DFT results

According to DFT-PBEsol, LiBa$_2$NbO$_6$ (lithium barium niobium oxide) (Fm$\bar{3}$m) has a volume per atom of 13.5 Å3/atom. At the DFT-r2SCAN level, Cs$_2$MgI$_3$Cl (Immm) shows a mean I NN distance of 2.967 Å.